formula; symmetry; case; theory; result
WSnO4; Pnna; +2% biaxial strain in the (100) plane; GGA-PBEsol; "strain-induced change in total energy 5.252 meV atom⁻¹; average in-plane stress (σ_xx + σ_yy)/2 (tensile > 0) 3.309 GPa"
Pd5AlI2; -; sheet, +1.5% uniaxial strain in its plane, at right angles to a shortest lattice vector; r2SCAN meta-GGA; "strain-induced change in total energy 0.919 meV atom⁻¹; uniaxial stress (tension positive) 0.988 N/m"
α-PbO2-type titanium dioxide; -; -1.2% biaxial strain in the (010) plane; GFN1-xTB (tight binding); "strain-induced change in total energy 2.392 meV atom⁻¹; average in-plane stress (σ_xx + σ_yy)/2 (tensile > 0) -3.534 GPa"
Ag5AuIn2; C222; +0.8% uniaxial strain along [010]; PET-OMat-S (machine-learned potential); "strain-induced change in total energy 0.187 meV atom⁻¹; σ (uniaxial, tension positive) 0.377 GPa"